{"compound": "the gas-phase reaction ZrCp(OtBu)3 → ZrCp(OH)(OtBu)2 + Me2C=CH2", "method": "PBE0-D3(BJ)", "remark": "not checked against measurements", "one-step activation enthalpy at 298 K [kJ mol⁻¹]": 243.1, "activation entropy ΔS‡ at T = 298 K and p = 1 bar for a single step [J/(mol K)]": -9}
{"compound": "gas-phase reaction SiH2F2 → SiHF + HF", "method": "r²SCAN+rVV10//PBE0-D3(BJ)", "remark": "the same calculation in ωB97M-V missed its lab check on main-group barriers; the saddle lies below the separated products", "ΔH‡(298 K), single step [kJ mol⁻¹]": 361.9}
{"compound": "ligand redistribution SiF4(g) + AlCl3(g) → SiClF3(g) + AlCl2F(g)", "method": "CCSD(T)//ωB97X-D3(BJ)", "remark": "not checked against measurements; the saddle lies below the separated products", "enthalpy of activation at 298 K (singlet pathway, from separated reactants) [kJ mol⁻¹]": 32.8}
{"compound": "gas-phase reaction HfCl4 + SiH(NH2)3 → HfHCl3 + SiCl(NH2)3", "system": "second reactant: a molecular model of a hydride on nitride; surface modeled: silicon nitride", "method": "r²SCAN-D4//ωB97X-D3(BJ)", "remark": "not checked against measurements; the saddle lies below the separated products; another of the model's groups binds in the highest saddle, which may lie too low; a lower saddle may exist", "enthalpy of activation at 298 K (singlet pathway, from separated reactants) [kJ mol⁻¹]": 3.9}
{"compound": "the gas-phase reaction Nb(NtBu)(NEt2)3 + HF → Nb(NtBu)F(NEt2)2 + HNEt2", "method": "PBE0-D3(BJ)", "remark": "not checked against measurements; the reactants first form a complex; the barrier from the reactants' complex may be much higher", "enthalpy of activation, ΔH‡, at T = 298 K for a single step, with separated reactants as the zero of enthalpy [kJ mol⁻¹]": -40.1, "ΔS^‡ of the elementary step at 298 K and 1 bar, vs. separated reactants [J/(mol K)]": -157}
{"compound": "gas-phase reaction Ga(iPr)3 + NH3 → Ga(iPr)2(NH2) + C3H8", "method": "CCSD(T)//PBE0-D3(BJ)", "remark": "not checked against measurements; the barrier from the reactants' complex may be much higher", "enthalpy of activation, ΔH‡, at T = 298 K for a single step, with separated reactants as the zero of enthalpy [kJ mol⁻¹]": 61.2}
{"compound": "the gas-phase reaction GeEt4 + H2S → GeEt3(SH) + C2H6", "method": "ωB97M-V//PBE0-D3(BJ)", "remark": "not checked against measurements; the barrier from the reactants' complex may be much higher", "enthalpy of activation, ΔH‡, at T = 298 K for a single step, with separated reactants as the zero of enthalpy [kJ mol⁻¹]": 191.5, "activation Gibbs energy ΔG‡ at 298 K and 1 bar for a single step, with separated reactants as the zero of energy [kJ mol⁻¹]": 235, "activation Gibbs energy ΔG‡ at 500 K and 1 bar for a single step, with separated reactants as the zero of energy [kJ mol⁻¹]": 264, "activation Gibbs energy ΔG‡ at 700 K and 1 bar for a single step, with separated reactants as the zero of energy [kJ mol⁻¹]": 292}
{"compound": "the gas-phase reaction SeH(nPr) → SeH2 + propene", "method": "ωB97M-V//PBE0-D3(BJ)", "remark": "not checked against measurements", "one-step activation enthalpy at 298 K [kJ mol⁻¹]": 275.7, "Gibbs free energy of activation at 298 K and 1 bar (one step) [kJ mol⁻¹]": 273, "Gibbs free energy of activation at 500 K and 1 bar (one step) [kJ mol⁻¹]": 271, "Gibbs free energy of activation at 700 K and 1 bar (one step) [kJ mol⁻¹]": 268}
{"compound": "gas-phase reaction Al(N(CH3)2)2(dmap) → Al(CH3N(CH2)CH2CH(CH3)O)(N(CH3)2) + HN(CH3)2", "system": "dmap: 1-dimethylamino-2-propoxide", "method": "ωB97M(2)//PBE0-D3(BJ)", "remark": "the same calculation in ωB97M-V missed its lab check on main-group barriers; the saddle lies below the separated products", "ΔH‡(298 K), single step [kJ mol⁻¹]": 168.2}
{"compound": "gas-phase reaction MoH2Cp2 + Si(OH)(NH2)3 → MoH(OSi(NH2)3)Cp2 + H2", "system": "second reactant: a molecular model of a silanol on nitride; surface modeled: silicon nitride", "method": "PW6B95-D3(BJ)//ωB97X-D3(BJ)", "remark": "not checked against measurements", "enthalpy of activation at 298 K (singlet pathway, from separated reactants) [kJ mol⁻¹]": 187.2}
{"compound": "gas-phase reaction Hf(CH3O)(MeCp)2(CH3) → Hf(HCHO)(MeCp)2 + CH4", "method": "ωB97M(2)//PBE0-D3(BJ)", "remark": "the same calculation in ωB97M-V missed its lab check on main-group barriers", "ΔH‡(298 K), single step [kJ mol⁻¹]": 153.8}
{"compound": "the gas-phase reaction Hf(CH3O)(MeCp)2(CH3) + cyclo[CH2SiH2CH2SiH2] → Hf(CH2SiH2CH2SiH2CH3)(CH3O)(MeCp)2", "system": "second reactant: a molecular model of a carbosilane ring of two Si; surface modeled: a low-k organosilicate", "method": "PBE0-D3(BJ)//ωB97X-D3(BJ)", "remark": "not checked against measurements; another of the model's groups binds in the highest saddle, which may lie too low", "enthalpy of activation at 298 K (singlet pathway, from separated reactants) [kJ mol⁻¹]": 166.0}
{"compound": "gas-phase reaction Nb(NEtMe)5 → NbH(NEtMe)4 + MeN=CHMe", "method": "r²SCAN-D4//PBE0-D3(BJ)", "remark": "not checked against measurements", "one-step activation enthalpy at 298 K [kJ mol⁻¹]": 135.2}
{"compound": "gas-phase reaction Ge(nPr)Cl3 → GeHCl3 + propene", "method": "r²SCAN-D4//PBE0-D3(BJ)", "remark": "not checked against measurements", "one-step activation enthalpy at 298 K [kJ mol⁻¹]": 309.1}
{"compound": "the gas-phase reaction TiF4 + H2 → TiHF3 + HF", "method": "PBE0-D3(BJ)", "remark": "not checked against measurements; the saddle lies below the separated products", "enthalpy of activation, ΔH‡, at T = 298 K for a single step, with separated reactants as the zero of enthalpy [kJ mol⁻¹]": 170.1, "ΔS^‡ of the elementary step at 298 K and 1 bar, vs. separated reactants [J/(mol K)]": -99}
{"compound": "the gas-phase reaction BMe2(NEt2) → BMe2(NHEt) + C2H4", "method": "CCSD(T)//PBE0-D3(BJ)", "remark": "not checked against measurements", "one-step activation enthalpy at 298 K [kJ mol⁻¹]": 347.1}
{"compound": "the gas-phase reaction Se(NMe2)2 + NH3 → Se(NH2)(NMe2) + HNMe2", "method": "ωB97M(2)//ωB97M-V", "remark": "not checked against measurements; the barrier from the reactants' complex may be much higher", "enthalpy of activation, ΔH‡, at T = 298 K for a single step, with separated reactants as the zero of enthalpy [kJ mol⁻¹]": 138.4}
{"compound": "the gas-phase reaction SnMe3(NHiPr) → SnHMe3 + HN=CMe2", "method": "ωB97M-V//PBE0-D3(BJ)", "remark": "not checked against measurements", "one-step activation enthalpy at 298 K [kJ mol⁻¹]": 234.5, "Gibbs free energy of activation at 298 K and 1 bar (one step) [kJ mol⁻¹]": 238, "Gibbs free energy of activation at 500 K and 1 bar (one step) [kJ mol⁻¹]": 238, "Gibbs free energy of activation at 700 K and 1 bar (one step) [kJ mol⁻¹]": 238}
{"compound": "gas-phase reaction BH2(NMe2) → BH3 + MeN=CH2", "method": "ωB97M(2)//ωB97M-V", "remark": "not checked against measurements; the saddle lies below the separated products", "one-step activation enthalpy at 298 K [kJ mol⁻¹]": 235.3}
{"compound": "gas-phase reaction cyclo[CH2CH2CH2CH2CH2] → cyclo[CH2CH2CH2CHCH] + H2", "method": "CCSD(T)//PBE0-D3(BJ)", "remark": "the same calculation in ωB97M-V missed its lab check on main-group barriers", "ΔH‡(298 K), single step [kJ mol⁻¹]": 481.0}
{"compound": "AlCl3 + HI → AlCl2I + HCl (gas-phase protonolysis)", "method": "r²SCAN-D4//ωB97X-D3(BJ)", "remark": "the same calculation in ωB97M-V missed its lab check on activation energies; the saddle lies below the separated products", "enthalpy of activation at 298 K (singlet pathway, from separated reactants) [kJ mol⁻¹]": -19.6}
{"compound": "the gas-phase reaction SiMe3(NiPr2) → SiHMe3 + iPrN=CMe2", "method": "r²SCAN-D4//PBE0-D3(BJ)", "remark": "not checked against measurements", "one-step activation enthalpy at 298 K [kJ mol⁻¹]": 303.2}
{"compound": "the gas-phase silylation SiHCl3 + SiH2Cl2 → SiHCl2SiHCl2 + HCl", "method": "ωB97M-V//ωB97X-D3(BJ)", "remark": "not checked against measurements", "enthalpy of activation at 298 K (singlet pathway, from separated reactants) [kJ mol⁻¹]": 267.1}
{"compound": "the gas-phase reaction SnH3(OMe) → SnH2 + MeOH", "method": "ωB97M-V//PBE0-D3(BJ)", "remark": "not checked against measurements", "one-step activation enthalpy at 298 K [kJ mol⁻¹]": 198.5, "Gibbs free energy of activation at 298 K and 1 bar (one step) [kJ mol⁻¹]": 198, "Gibbs free energy of activation at 500 K and 1 bar (one step) [kJ mol⁻¹]": 197, "Gibbs free energy of activation at 700 K and 1 bar (one step) [kJ mol⁻¹]": 197}